First-principles data

PBEsol on r2SCAN geometries predicts that W migration by the vacancy mechanism in W2C (P-31m) (self-diffusion) (remark: not checked against measurements; activation energies built on it missed their lab check) has an energy barrier for migration parallel to [001] of 2.75 eV and an upper-bound activation energy for migration in three dimensions of 3.03 eV.
r2SCAN predicts that the Si vacancy on Si/Ti-terminated FeB-type TiSi(010) (ideal cut) (remark: this method missed its lab check on pure metals' adatoms; uses lower magnetic states in which it wasn't relaxed; this ideal face wouldn't be stable in equilibrium) has an Em∥, migration barrier in the [001] direction of 2.38 eV, an Ea of diffusion ∥ [001], formation energy included, stoichiometric crystal at 300 °C of 3.70 eV, a barrier height for migration crosswise to [001] of 1.10 eV and an activation energy Q for diffusion transverse to [001], formation plus migration, at exact stoichiometry and 300 °C of 2.43 eV.
PBEsol predicts that O migration by the interstitial mechanism in rock-salt TiC (Fm-3m) (path: the lowest for long-range travel) (remark: not checked against measurements) has a diffusion energy barrier of 4.32 eV, a pressure derivative of the migration barrier, dE_m/dP of 2.2 Å^3, a dE_m/dε for in-plane biaxial strain, (001) plane (ε > 0 in tension) of -57 meV/% and a change in migration barrier per unit tensile strain, uniaxial stress along [100] of -23 meV/%.
RPBE gives migration of the Co_Cu–V_Cu pair in Cu (path: the lowest for long-range travel) a diffusion energy barrier of 0.84 eV.
PBEsol gives Na_i migration in rhombohedral LaAlO3 (path: the lowest for long-range travel, charge +1) (remark: not checked against measurements) a diffusion energy barrier of 1.14 eV.
RPBE on r2SCAN geometries gives Sn migration by the vacancy mechanism in ZrN (Fm-3m) (on N's site, paired with a vacancy of N) (remark: not checked against measurements; activation energies built on it missed their lab check) a migration barrier in all three dimensions of 2.80 eV and a highest transition-state energy among the impurity hops, referenced to the ground-state impurity–vacancy complex of 2.24 eV.
HSE06 gives Zn migration by the interstitial mechanism in beta-Ga2O3 (C2/m) (path: the lowest for long-range travel along one line, charge +2) (remark: an unconfirmed saddle; not checked against measurements) a diffusion energy barrier of 0.66 eV.
PBEsol predicts that diffusion of the Si vacancy in bulk CoSi2 (remark: the same calculation in r2SCAN missed its lab check) has an energy barrier for migration of 1.73 eV.
HSE06 gives Na_i migration in monoclinic HfO2 (No. 14) (path: the lowest for long-range travel within one plane, charge +1) (remark: not checked against measurements) a diffusion energy barrier of 2.72 eV.
RPBE on r2SCAN geometries gives vacancy-assisted cobalt migration in TiAlN2 (No. 141) (ordered compound, not a random alloy, X_N–V_N pair (X = migrating atom)) (remark: not checked against measurements; a lower path may be missing; activation energies built on it missed their lab check) a migration barrier in all three dimensions of 3.12 eV and a highest transition-state energy among the impurity hops, referenced to the ground-state impurity–vacancy complex of 0.83 eV.
r2SCAN gives As migration by the interstitial mechanism in InGaZnO4 (P2/m) (with its cations ordered, path: the lowest for long-range travel along one line, charge +3) (remark: not checked against measurements) a diffusion energy barrier of 1.49 eV.
r2SCAN predicts that diffusion of the Al self-interstitial along the Σ9 (221)[1-10] symmetric tilt grain boundary in CsCl-type RuAl (remark: not checked against measurements; a path might leave an antisite behind; may depend on the cell's width) has a barrier height for diffusive migration along [1-10] of 2.71 eV.
RPBE on r2SCAN geometries predicts that vacancy-assisted molybdenum migration in NbC (No. 225) (substitutional on the Nb site, paired with V_Nb) (remark: not checked against measurements; the ideal crystal is unstable in this method; activation energies built on it missed their lab check) has a migration barrier in all three dimensions of 4.43 eV and a highest transition-state energy among the impurity hops, referenced to the ground-state impurity–vacancy complex of 4.18 eV.
r2SCAN+rVV10 predicts that diffusion of the Al vacancy along the coincidence interface of Al-terminated θ-CuAl2(001) with two sheets of graphene (matched at 3:20 surface cells, rotated by 15°, graphene strained by 3.5% and -0.4%) (remark: the same calculation in r2SCAN missed its lab check; an idealized interface) has a barrier height for diffusive migration along [010] of 0.74 eV, a barrier height for diffusive migration along [-100] of 0.74 eV, a lowest-direction migration energy relative to bulk of 0.17 eV and a migration barrier in the easiest direction minus the bulk's, plus the segregation energy of -0.29 eV.
RPBE predicts that diffusion of the Si self-interstitial along the coincidence interface of tetragonal WSi2(110) with Ta-terminated WC-type TaN(0001) (matched at 4:9 surface cells, rotated by 0.2°, TaN strained by 3.1% and 2.3%) (remark: the same calculation in r2SCAN missed its lab check; an idealized interface) has a barrier height for diffusive migration along [-111] of 0.99 eV, an in-plane migration barrier perpendicular to [-111] of 1.00 eV, a lowest-direction migration energy relative to bulk of 0.58 eV and a migration barrier in the easiest direction minus the bulk's, plus the segregation energy of -2.54 eV.
r2SCAN gives the Al adatom on Al-terminated θ-CuAl2(110) (outermost atoms shifted to the lowest-energy configuration found without enlarging the as-cut cell) (remark: this method missed its lab check on pure metals' adatoms) an Em∥, migration barrier in the [1-11] direction of 0.66 eV, an Ea of diffusion ∥ [1-11], formation energy included, stoichiometric crystal at 300 °C of 1.08 eV, a barrier height for migration crosswise to [1-11] of 0.44 eV and an activation energy Q for diffusion transverse to [1-11], formation plus migration, at exact stoichiometry and 300 °C of 0.87 eV.
r2SCAN gives the nickel vacancy at the aluminum-terminated (111) face of NiAl in the CsCl structure (ideal surface with the energetically preferred termination) (remark: this method missed its lab check on pure metals' adatoms; this ideal face wouldn't be stable in equilibrium) a migration energy Em of 2.00 eV and a sum of formation and migration energies for diffusion, stoichiometric composition at 300 °C of 3.08 eV.
r2SCAN predicts that vacancy-assisted copper migration in TaSi2 (No. 180) (substitutional on the Si site, paired with V_Si) (remark: not checked against measurements; activation energies built on it missed their lab check) has a migration barrier in all three dimensions of 1.04 eV and a highest transition-state energy among the impurity hops, referenced to the ground-state impurity–vacancy complex of 1.04 eV.
r2SCAN gives Y vacancy in YSi (Cmcm) (remark: this method missed its lab check on diffusion in compounds; a lower path may exist) a migration energy Em (∥ b) of 2.62 eV and an activation energy Q for diffusion ∥ b, defect formation energy plus migration barrier, stoichiometric compound at 300 °C of 4.70 eV.
r2SCAN predicts that Mn_i migration in Ti2N (No. 136) (remark: not checked against measurements) has an energy barrier for migration parallel to [001] of 0.26 eV and a highest saddle-point energy along the Mn diffusion path relative to bulk Mn of 4.47 eV.
PBEsol on r2SCAN geometries gives Ti migration by the interstitial mechanism in W2N (I41/amd) (remark: not checked against measurements; the host's order may not be its lowest; a lower, disordered structure isn't counted) an energy barrier for migration parallel to [100] of 1.23 eV, a migration barrier in all three dimensions of 1.51 eV and a highest saddle-point energy along the Ti diffusion path relative to bulk Ti of 6.53 eV.
HSE06 predicts that Mn_i migration in Si (path: the lowest for long-range travel, charge +1) has a diffusion energy barrier of 0.61 eV.
PBEsol predicts that an adsorbed Rh atom on fcc-Rh(210) (in a larger supercell of 180 lattice sites, no surface reconstruction) (remark: the same calculation in r2SCAN missed its lab check; this ideal face wouldn't be stable in equilibrium) has an Em∥, migration barrier in the [001] direction of 1.46 eV and a barrier height for migration crosswise to [001] of 1.46 eV.
PBEsol gives S_i migration in quartz (SiO2) (No. 154) (path: the lowest for long-range travel along one line, charge 0) (remark: not checked against measurements) a diffusion energy barrier of 0.77 eV.
PBEsol gives the Si adatom on the Si-terminated (110) surface of C49 TiSi2 (outermost atoms shifted to the lowest-energy configuration found without enlarging the as-cut cell) (remark: the same calculation in r2SCAN missed its lab check on pure metals' adatoms; its lowest form is 2 × Si vacancy plus 3 × Si adatom; a lower form of the defect may exist; uses lower magnetic states in which it wasn't relaxed; another, rearranged cut of this plane is lower; this form of the face wouldn't be stable in equilibrium) an Em∥, migration barrier in the [001] direction of 1.09 eV and a TS energy along [001] relative to the unreconstructed defect of 0.34 eV.
PBEsol gives Co_i migration in zinc-blende SiC (path: the lowest for long-range travel, charge 0) (remark: not checked against measurements) a diffusion energy barrier of 2.70 eV, a pressure derivative of the migration barrier, dE_m/dP of 4.4 Å^3, a dE_m/dε for in-plane biaxial strain, (001) plane (ε > 0 in tension, min. over orientations) of -141 meV/%, a strain derivative of the migration barrier for biaxial strain in the (001) plane (tensile positive), maximum over orientations of -47 meV/%, a minimum strain derivative of the migration barrier over orientations, uniaxial stress along [110] (tensile strain positive) of -107 meV/% and a max. dE_m/dε over orientations (uniaxial stress ∥ [110], tensile ε > 0) of 28 meV/%.
RPBE on r2SCAN geometries predicts that vacancy-assisted titanium migration in HfN (No. 225) (substitutional on the Hf site, paired with V_Hf) (remark: not checked against measurements; activation energies built on it missed their lab check) has a migration barrier in all three dimensions of 3.85 eV and a highest transition-state energy among the impurity hops, referenced to the ground-state impurity–vacancy complex of 3.39 eV.
r2SCAN predicts that diffusion of the interstitial H along the Σ3 (112)[1-10] symmetric tilt grain boundary in CsCl-type RhAl (remark: not checked against measurements) has a barrier height for diffusive migration along [1-10] of 0.87 eV, a barrier height for diffusive migration along [11-1] of 0.91 eV, a lowest-direction migration energy relative to bulk of 0.53 eV and a migration barrier in the easiest direction minus the bulk's, plus the segregation energy of -0.49 eV.
RPBE predicts that gold vacancy hopping in Au (path: a nearest-neighbour hop) has a diffusion energy barrier of 0.47 eV.
r2SCAN gives Fe migration by the vacancy mechanism in Ir (Fm-3m) (on Ir's site, paired with a vacancy of Ir) (remark: not checked against measurements) a migration barrier in all three dimensions of 2.41 eV, a highest transition-state energy among the impurity hops, referenced to the ground-state impurity–vacancy complex of 1.20 eV and a solute–vacancy binding energy (positive = attractive) of -0.05 eV.
RPBE gives diffusion of the interstitial C along the (112)[1-10] symmetric tilt grain boundary in C11b WSi2 (remark: not checked against measurements) a barrier height for diffusive migration along [1-10] of 1.46 eV, a barrier height for diffusive migration along [11-1] of 1.42 eV, a lowest-direction migration energy relative to bulk of 0.63 eV and a migration barrier in the easiest direction minus the bulk's, plus the segregation energy of -1.46 eV.
PBEsol gives Ti_i migration in CuAu-I ordered In0.5Ga0.5As (an ordered alloy, path: the lowest for long-range travel within one plane, charge +2) (remark: not checked against measurements) a diffusion energy barrier of 0.84 eV.